First-principles data

| Formula | Case | Theory | Remark | Thermodynamic threshold (T = 0 K) [eV] |
|---|---|---|---|---|
| the gas-phase ion-pair formation e⁻ + TaEtCl2 → TaEtCl⁺ (rearranged) + Cl⁻ + e⁻ | - | PBE0-D3(BJ)//ωB97X-D3(BJ) | not checked against measurements; a ground state's spin is unsure | 8.11 |
| gas-phase dissociative ionization e⁻ + SiEt2 → SiEt⁺ + C2H5 + 2 e⁻ | - | CCSD(T)//ωB97X-D3(BJ) | not checked against measurements | 9.81 |
| fragmentation of gaseous Zn(GeH3)Cl into ZnCl and GeH3⁻ upon electron capture | - | B2GP-PLYP-D3(BJ)//ωB97X-D3(BJ) | not checked against measurements | 1.45 |
| reaction SiH3(OH)(g) + e⁻ → SiH3(g) + OH⁺(g) + 2e⁻ | - | ωB97M-V//ωB97X-D3(BJ) | not checked against measurements | 18.23 |
| gas-phase ion-pair formation e⁻ + SiMeF → SiMe⁺ + F⁻ + e⁻ | - | ωB97M-V//ωB97X-D3(BJ) | not checked against measurements | 9.84 |
| H-atom loss on electron ionization of gaseous SiHFI (products: SiFI⁺ + H + 2 e⁻) | - | r2SCAN-D4//ωB97X-D3(BJ) | not checked against measurements | 11.36 |
| gas-phase ion-pair formation e⁻ + Et2S → CH3CH2SCH2⁺ + CH3⁻ + e⁻ | parent molecule: diethyl sulfide | r2SCAN-D4//ωB97X-D3(BJ) | not checked against measurements | 10.16 |
| gas-phase dissociative ionization e⁻ + PtCp(OH) → PtCp⁺ + OH + 2 e⁻ | - | PBE0-D3(BJ)//ωB97X-D3(BJ) | not checked against measurements; a ground state's spin is unsure | 10.81 |
| the gas-phase dissociative electron attachment e⁻ + CF3COF → CF2CFO⁻ + F | parent molecule: trifluoroacetyl fluoride | r2SCAN-D4//ωB97X-D3(BJ) | not checked against measurements | 2.83 |
| Cl⁻ + SiHCl2SiCl2⁺ ion-pair channel of gas-phase Si2HCl5 under electron impact | parent molecule: pentachlorodisilane | PBE0-D3(BJ)//ωB97X-D3(BJ) | not checked against measurements | 8.51 |
| gas-phase dissociative electron attachment e⁻ + MnMe(CO)3 → Mn(CO)3 + CH3⁻ | - | r2SCAN-D4//ωB97X-D3(BJ) | not checked against measurements; the double hybrid and the other functionals disagree; a ground state's spin is unsure | 2.27 |
| the gas-phase dissociative electron attachment e⁻ + TaO(OMe)2 → TaO(OMe) + OCH3⁻ | - | B2GP-PLYP-D3(BJ)//ωB97X-D3(BJ) | not checked against measurements | 3.65 |